DFT results

Compound; Symmetry; System; Functional; Remark; Density of states within about 0.2 eV of the Fermi level [states/eV per atom]
Hf3Si; -; (111) film, about 7 Å thick; DFT (LDA); -; 1.219
BaAuO2; R-3m; (11-20) surface, 6.3 Å film; DFT (r2SCAN); -; 1.714
rhombohedral Ir1 Pt1 Te6(11-20) surface; #148; 13.1 Å slab; DFT (r2SCAN); -; 0.451
tetragonal Au5 Ba2 Ga1(100) surface; #107; 13.0 Å slab; DFT (r2SCAN); doubtful: the cells may differ in a second way, such as a distortion that only some of them made, so their differences needn't come from the stated change; 0.394
HfPtSe3Te; Cm; sheet, 2 layers; r2SCAN+D3(BJ); -; 0.121
Ag1 Hf1 Zr2; -; (110) thin film, roughly 9 angstroms thick; DFT (r2SCAN); -; 1.125
La2Pt2In; P4/mbm; -; hybrid DFT (HSE06); doubtful; 0.362
cubic Ag1 Cu1 Sn1(110) surface; #216; 6.4 Å slab; HSE12s; doubtful; 0.388